DFT results

Compound & Space group & System & Method & Remark & Result \\
\hline
Hf3Ge2 & P4/mbm & at 5 GPa & PET-OMAD-S (machine-learned potential) & - & atomic volume 17.7 Å³ per atom \\
AuCu4Mg3Zn & Fmm2 & - & PET-MAD-S 1.6 (machine-learned potential) & - & atomic volume 14.7 Å³ per atom \\
Sr2Au6Sn & C2/m, monoclinic & - & HSE & - & heat of formation -0.50 eV atom⁻¹ \\
Ti2RuNiBi2 & I-42d & - & GGA-PBEsol & - & heat of formation -0.31 eV atom⁻¹ \\
Ni5CuIn2 & R-3m, rhombohedral & - & PET-OMat-S (machine-learned potential) & - & c11 227.8 GPa; c12 123.7 GPa; c13 91.64 GPa; c33 260.6 GPa; c44 19.45 GPa \\
H3GaNF3 & Aem2, orthorhombic & (010) biaxial strain, ε = +2.25% & r²SCAN & - & strain-induced change in total energy 1.671 meV atom⁻¹; mean biaxial stress (tension positive) 1.775 GPa \\
LaNiNb2O7Br & P4/mmm, tetragonal & - & GGA-PBEsol & - & atomic volume 14.4 Å³ per atom \\
C4H7I2NS2 & Cc, monoclinic & P = 10 GPa & r2SCAN+D3(BJ) & doubtful & average electron effective mass 2.69 m0 \\